{"formula": "CoCrSi2", "sg": "P21", "case": "(100) surface, 4.6 Å film", "xc": "PBE", "surface energy [J m⁻²]": 2.4}
{"formula": "LaNiSnH2(11-20) surface", "sg": "P63/mmc", "case": "t_film = 4.4 Å", "xc": "PBE", "surface energy [J m⁻²]": 1.0}
{"formula": "sodium thiochromite(11-20) surface", "sg": "P-3m1", "case": "t_film = 3.5 Å", "xc": "LDA", "remark": "doubtful: it includes the strain energy of another functional's geometry", "surface energy [J m⁻²]": 0.8}
{"formula": "hexagonal close-packed technetium(10-10) surface", "case": "t_film = 4.7 Å", "xc": "PBE", "remark": "doubtful: it includes the strain energy of another functional's geometry", "surface energy [J m⁻²]": 2.6}
{"formula": "WGeSi(001) surface", "sg": "Cmcm", "case": "t_film = 7.0 Å", "xc": "PBE", "surface energy [J m⁻²]": 1.8}
{"formula": "CsCl-type NiMn(110) surface", "case": "t_film = 4.1 Å", "xc": "revPBE", "remark": "doubtful: it includes the strain energy of another functional's geometry", "surface energy [J m⁻²]": 1.8}
{"formula": "WCo(11-20) surface", "sg": "P-6m2", "case": "t_film = 8.1 Å", "xc": "PBE", "remark": "doubtful", "surface energy [J m⁻²]": 2.6}
{"formula": "Ni2Cu5(001) surface", "sg": "C2/m", "case": "t_film = 14.9 Å", "xc": "r2SCAN+rVV10", "remark": "doubtful: it includes the strain energy of another functional's geometry", "surface energy [J m⁻²]": 2.4}
{"formula": "GaAl4As5", "sg": "Imm2", "case": "(100) surface, 4.1 Å film", "xc": "PET-OMat-S (machine-learned potential)", "surface energy [J m⁻²]": 0.6}
{"formula": "TaVRu2(110) surface", "sg": "P4/mmm", "case": "t_film = 6.2 Å", "xc": "PBEsol", "surface energy [J m⁻²]": 2.9}
{"formula": "RuIrCo(100) surface", "sg": "Imm2", "case": "t_film = 4.0 Å", "xc": "PBE", "surface energy [J m⁻²]": 2.8}
{"formula": "ScGaN2", "sg": "R-3m", "case": "(11-20) surface, 9.3 Å film", "xc": "PBEsol", "surface energy [J m⁻²]": 2.3}
{"formula": "W2Ag(001) surface", "sg": "Fmmm", "case": "t_film = 20.8 Å", "xc": "PBEsol", "surface energy [J m⁻²]": 4.1}
{"formula": "VTaO4(100) surface", "sg": "Cmmm", "case": "t_film = 9.8 Å", "xc": "PET-OMat-S (machine-learned potential)", "surface energy [J m⁻²]": 1.4}
{"formula": "wurtzite CdTe", "sg": "P63mc", "case": "(10-10) surface, 4.0 Å film", "xc": "PBE", "surface energy [J m⁻²]": 0.2}
{"formula": "beta-brass (CuZn)", "case": "(110) face, t_film = 12.5 Å", "xc": "PBE", "surface energy [J m⁻²]": 1.1}
{"formula": "AgTaS3(001) surface", "sg": "Pnma", "case": "t_film = 6.1 Å", "xc": "PBEsol", "surface energy [J m⁻²]": 0.2}
{"formula": "Z phase (NbCrN)", "case": "(100) face, t_film = 7.5 Å", "xc": "CHGNet 0.3.0 (machine-learned potential)", "surface energy [J m⁻²]": 1.6}
{"formula": "gamma-lithium aluminium oxide(001) surface", "case": "t_film = 9.4 Å", "xc": "revPBE+D3(BJ)", "remark": "doubtful: it includes the strain energy of another functional's geometry", "surface energy [J m⁻²]": 2.2}
{"formula": "BiTaTe4(100) surface", "sg": "Pmn21", "case": "t_film = 5.8 Å", "xc": "PBE", "remark": "doubtful: it includes the strain energy of another functional's geometry", "surface energy [J m⁻²]": 0.3}
{"formula": "ordered Zr0.5Ti0.5N(11-20) surface", "sg": "P-6m2", "case": "t_film = 9.1 Å", "xc": "PBEsol", "surface energy [J m⁻²]": 2.8}
{"formula": "Cd2Zn3Se2Te3(11-20) surface", "sg": "R3m", "case": "t_film = 4.4 Å", "xc": "MACE-MPA-0 (machine-learned potential)", "surface energy [J m⁻²]": 0.1}
{"formula": "titanium(IV) oxide(010) surface", "sg": "Pnma", "case": "t_film = 7.5 Å", "xc": "LDA", "remark": "doubtful: it includes the strain energy of another functional's geometry", "surface energy [J m⁻²]": 0.6, "observed": "TiO2 (rutile, P42/mnm): mean surface energy 2.2 J/m² (anhydrous surface)"}
{"formula": "TiMoCo(010) surface", "sg": "Ima2", "case": "t_film = 11.7 Å", "xc": "PBEsol", "surface energy [J m⁻²]": 2.9}
{"formula": "sodium cuprate(III)", "sg": "C2/m", "case": "(010) face, t_film = 5.5 Å", "xc": "PBE", "surface energy [J m⁻²]": 2.1}
{"formula": "W3GeSi5(100) surface", "sg": "Fmm2", "case": "t_film = 6.8 Å", "xc": "MACE-MPA-0 (machine-learned potential)", "surface energy [J m⁻²]": 1.8}
{"formula": "Pb3SSeTe(11-20) surface", "sg": "P3m1", "case": "t_film = 8.7 Å", "xc": "PBE", "remark": "doubtful: it includes the strain energy of another functional's geometry", "surface energy [J m⁻²]": 0.2}
{"formula": "WCu", "sg": "P4/nmm", "case": "(100) surface, 6.4 Å film", "xc": "PBEsol", "surface energy [J m⁻²]": 2.7}
{"formula": "rock-salt stannous telluride(110) surface", "sg": "Fm-3m", "case": "t_film = 6.8 Å", "xc": "PBE", "surface energy [J m⁻²]": 0.4}
{"formula": "Be3HgS2Se2(11-20) surface", "sg": "R3m", "case": "t_film = 5.5 Å", "xc": "PBE", "remark": "doubtful: it includes the strain energy of another functional's geometry", "surface energy [J m⁻²]": 0.3}
{"formula": "D022 zirconium trialuminide(100) surface", "case": "t_film = 5.9 Å", "xc": "LDA", "surface energy [J m⁻²]": 2.0}
{"formula": "TaW2N3(10-10) surface", "sg": "P-62m", "case": "t_film = 17.3 Å", "xc": "PET-OMat-S (machine-learned potential)", "surface energy [J m⁻²]": 1.8}